First-principles data

gaseous ZrCl(OH), name: chloro(hydroxo)zirconium by ωB97M-V//ωB97X-D3(BJ) (remark: not checked against measurements; a ground state's spin is unsure) -> ionization energy (adiabatic) 6.64 eV, VEA 0.97 eV, adiabatic electron affinity EA_ad 1.09 eV
gaseous CH3OCH2CH(CH3)OCO by ωB97M-V//ωB97X-D3(BJ) (remark: not checked against measurements) -> adiabatic ionization potential (cation consists of loosely bound fragments) 5.85 eV
gaseous Ta(NH2)2, name: diamidotantalum by B2GP-PLYP-D3(BJ)//ωB97X-D3(BJ) (remark: not checked against measurements; a ground state's spin is unsure) -> ionization energy (adiabatic) 6.39 eV
gaseous Pt(CO)2, name: dicarbonylplatinum by r²SCAN-D4//ωB97X-D3(BJ) -> ionization energy (adiabatic) 9.30 eV
gaseous ZrCl(OEt), name: chloro(ethoxo)zirconium by B2GP-PLYP-D3(BJ)//ωB97X-D3(BJ) (remark: not checked against measurements; a ground state's spin is unsure) -> ionization energy (adiabatic) 6.31 eV, VEA 0.85 eV, adiabatic electron affinity EA_ad 1.04 eV
gaseous SiH3SiH, name: silylsilylene by r²SCAN-D4//ωB97X-D3(BJ) -> ionization energy (adiabatic) 8.10 eV
gaseous AlH2(NHMe), name: dihydrido(methylamido)aluminium by B2GP-PLYP-D3(BJ)//ωB97X-D3(BJ) (remark: not checked against measurements) -> ionization energy (adiabatic) 8.65 eV
gaseous W(PF3)2, name: bis(trifluorophosphine)tungsten by PBE0-D3(BJ)//ωB97X-D3(BJ) (remark: not checked against measurements; a ground state's spin is unsure) -> ionization energy (adiabatic) 7.08 eV